First-principles data

Formula; Space group; System; Method; Remark; Result
dimolybdenum carbide (Mo2C); #60; K dopant on a Mo site, chemical potentials bounded by the elemental phases or spontaneous vacancy formation, competing compounds not considered; RPBE on r²SCAN geometries; not checked against measurements; "defect formation energy of dissolved K, Mo-rich chemical potentials, bulk K reference 6.08 eV; defect formation energy of dissolved K, C-rich chemical potentials, bulk K reference 5.81 eV"
In-Ga-Zn oxide (amorphous, 2:3:1 metal atomic ratio); -; "12 O atoms (those within 4 Å of the defect) at an O vacancy holding one H (charge +1; as H on metal; the missing O was bonded to 2 In and 2 Ga; nearest metals Ga at 1.9 Å, In at 2.3 Å, Ga at 2.5 Å, In at 2.8 Å and Ga at 3.6 Å)"; r2SCAN meta-GGA; "not checked against measurements; a learned potential made the glass; without the cell's charged background, about 0.2 eV higher per unit of positive charge"; mean O 1s ΔBE (initial state, same atoms, defective minus defect-free) 0.15 eV
bare β-Ga2O3(010); -; ligand transfer O* + NbCl5 → O-NbCl4* + Cl*, which hands Cl to a top Ga atom (originally bonded to 3 O), 1.37 nm² cell; HSE06-D3(BJ)//r²SCAN+rVV10; "not checked against measurements; a barrierless path may exist; a higher saddle may lie on the way; the surface is metastable, as it has a lower form"; "forward activation barrier starting from the adsorbed reactant 0.01 eV; energy of the TS referenced to the separated reactants -3.74 eV"
ZrB2; P6/mmm; interstitial O, under 1 bar of O2, if no compound forms; r²SCAN+rVV10 on rescaled r²SCAN geometries; not checked against measurements; "log10 of the equilibrium concentration of dissolved O in atoms per host atom at 100 °C -21.7; log10 of the equilibrium concentration of dissolved O in atoms per host atom at 400 °C -14.2; log10 of the equilibrium concentration of dissolved O in atoms per host atom at 800 °C -10.6"
bare Rh(111); -; ordered monolayer of the amine C12H27N (R-NH2 → RNH2*, R = dodecyl), 4.6 molecules per nm², 2 per cell; optB88-vdW on rev-vdW-DF2 geometries; "this kind of calculation missed its lab check; such changes were mostly too negative; noisy by about 0.05 eV"; work-function modification Δϕ due to the coating -3.14 eV
HZO (HfZrO4); #4; Ag at an interstitial site, ordered alloy; r2SCAN meta-GGA; -; distance between Ag and its nearest neighbor O in the +3 charge state 1.94 Å
Si substituting for Mo at the coincidence interface of tetragonal MoSi2(110) with Ta-terminated WC-type TaN(0001); -; one antisite atom per 0.71 nm², matched at 4:9 surface cells, rotated by 0.1°, TaN strained by 2.8% and 2.5%; r2SCAN meta-GGA; "not checked against measurements; an idealized interface, with no sites tried inside the TaN"; energy change on moving the solute from a substitutional site in bulk MoSi2 to the most stable segregation site -3.74 eV
Si-Cl bond scission by HF in the halogen-etched Si model cluster Si(SiH3)3-Cl in water; -; 3 additional explicit H₂O, etchant at 1 mol L⁻¹, associative reaction path; ωB97M-V/SMD//B3LYP-D4; this method missed its lab check; electronic energy of TS1 (Si–F bond formation and H transfer) relative to the separated reactants -19.1 kJ mol⁻¹
zinc-blende InP; F-43m; Cd on In's site next to interstitial H, charge 0, atom: Cd with 1 H at 2.14 Å and 3 P at 2.48 Å, part of the defect; HSE06 ΔSCF on r²SCAN geometries; "such values missed their lab check, which had only other elements; one k-point can split like atoms by about 0.3 eV"; Cd 3d binding energy minus that of cadmium substituting for indium in charge state -1 0.87 eV
regular Hf atom (as a self-trapping site) near the interface of amorphous HfO2 on amorphous In3GaZn2O8; -; a-HfO2 side, 4.0 Å from interface 2, site with 5 O nearest neighbors; r2SCAN meta-GGA; "one site in one model; shallow levels aren't counted"; Fermi-level-independent charge state in the band gap of amorphous In3GaZn2O8 0.00 e
F at an O vacancy near the interface of a Hf0.5Zr0.5O2/SiO2 stack on Si(001); -; 0.1 Å into the amorphous SiO2 from interface 2, the first interface of SiO2 with Hf0.5Zr0.5O2; HSE06 hybrid DFT; "one site in one model; not checked against measurements"; "F passivation (binding) energy vs. interstitial F at 1.5 Å depth in amorphous SiO2, E_F − E_V = 0 in Si, positive if bound 0.94 eV; F binding energy, E_F at the center of the Si band gap, reference interstitial F 1.5 Å into amorphous SiO2, positive when bound 0.94 eV; binding energy of F relative to an interstitial F 1.5 Å into the amorphous SiO2, E_F at the conduction-band minimum of Si (positive = bound) 0.69 eV"
rutile titanium dioxide; #136; Re dopant on a Ti site; r²SCAN with HSE06 band edges; "spin-orbit coupling matters here, and is left out; less sure for a partly filled d or f shell; a charge may not be stable; the host's gap is unsure"; "(2+/+) CTL above the VBM 2.19 eV; (2+/+) CTL below the CBM 1.18 eV; (+/0) CTL above the VBM 2.24 eV; donor ionization energy (+/0) 1.14 eV"
ionization of neutral Ag(C3H3O4)(H2O)3 in water yielding the Ag(C3H2O4)(H2O)⁻ anion, H⁺ and 2 H2O; -; ligand, in any protonation state: malonate; ωB97M-V/SMD//B3LYP-D4 with 12 explicit outer waters; "this method missed its lab check; the method's mean absolute error on like measurements is 1.6 log units"; "−log₁₀ K_a (T = 25 °C) 3.1; ΔG°_rxn(25 °C) 17.8 kJ mol⁻¹"
germanium (Ge); -; substitutional Co, at the measured lattice, charge -2, spin 3/2, about Td symmetry, nucleus: Ge with 1 Co at 2.35 Å and 3 Ge at 2.45 Å, 2.35 Å from the atom with the most spin, mean of 4 alike; PBEsol on HSE06 geometries; the isotropic part lacks core polarization; "isotropic ⁷³Ge hyperfine constant -13.2 MHz; uniaxial part (A∥ − A_iso)/2 of the Ge-73 hyperfine tensor -0.69 MHz"
triniobium aluminide (Nb3Al); #223; niobium atoms randomly occupying aluminum lattice sites, 25% of Al sites, equivalent to 6.2 per 100 total lattice sites; r²SCAN on PBEsol geometries; -; Fermi-level DOS per atom 1.1 states/(eV atom)
Si(100)-(2×1), with one NH2 and one H on each dimer, and every NH2 on the same side of the row; -; adsorbed product of the step N-H* + SiH2Cl2 → N-SiH2Cl* + HCl, coverage 0.85 per nm²; r²SCAN on r²SCAN+rVV10 geometries; the product may have lower forms; ΔE_vac relative to the adsorbate-free surface 0.35 eV